DFT results

Formula	Symmetry	Case	lab value	Method	Result
orthorhombic SrZrO3	Pnma, No. 62	Zr 3d core level, reference: zirconium, in space group 194	-	r²SCAN	BE relative to the VBM 178.95 eV; core-level shift 0.15 eV; initial-state contribution to the core-level shift -2.07 eV; screening contribution to the core-level shift 2.22 eV
Ba3(AsO4)2	R-3m, No. 166	holes	-	r²SCAN with spin–orbit coupling	Seebeck coefficient at 300 K and a carrier concentration of 1e+18 cm⁻³ 703 μV/K; Seebeck coefficient at 300 K and a carrier concentration of 1e+19 cm⁻³ 505 μV/K; Seebeck coefficient at 300 K and a carrier concentration of 1e+20 cm⁻³ 312 μV/K; Seebeck coefficient at 300 K and a carrier concentration of 1e+21 cm⁻³ 142 μV/K
SiC	P63mc, No. 186	-	SiC (3C, F-43m): zone-centre LO phonon 972 cm⁻¹ (bulk value)	r²SCAN	wavenumber of the most intense infrared band 800 cm^-1; maximum IR mode intensity 1688 km/mol; infrared intensity sum 2587 km/mol; largest ωLO among the polar modes 978 cm^-1
BaSmCuS3	Cmcm	-	-	r²SCAN	formation energy per atom -1.97 eV/atom